Computed values

| compound | space group | system | functional | remark | result |
|---|---|---|---|---|---|
| ordered Sr0.5Ba0.5ZrO3 | Amm2 | - | PBEsol+U | doubtful | orientationally averaged effective hole mass (harmonic average) 1.303 m₀ |
| ordered LiSrP0.5As0.5 | Pmm2 | - | PBE | - | orientationally averaged effective hole mass (harmonic average) 0.547 m₀; G_Hill 28.03 GPa; Young's modulus E in the Hill approximation 68.27 GPa; Poisson's ratio (Hill) 0.218; isotropic aggregate VP 4.734 km/s |
| ordered SnZr0.5Ti0.5O3 | Pmm2 | -1.5% strain applied along the [010] axis | r2SCAN | doubtful | orientationally averaged effective hole mass (harmonic average) 0.499 m₀ |
| OsSnO | Pmn21 | +2.4% biaxial strain in the (001) plane, other dimensions held | PBEsol | doubtful: the gap is so narrow that the bands may be inverted | orientationally averaged effective hole mass (harmonic average) 2.892 m₀ |
| niobium rhenium sulfide (NbReS4) | - | 2D sheet | r2SCAN | - | orientationally averaged effective hole mass (harmonic average) 2.067 m₀ |
| lead zinc sulfide (PbZnS2) | R3m | - | PBEsol | - | orientationally averaged effective hole mass (harmonic average) 0.586 m₀ |
| ordered PbHf0.5Ti0.5O3 | I4mm | - | r2SCAN | - | orientationally averaged effective hole mass (harmonic average) 0.541 m₀ |
| Ga4TeSeS2 | P3m1 | - | optB86b-vdW | - | orientationally averaged effective hole mass (harmonic average) 0.254 m₀ |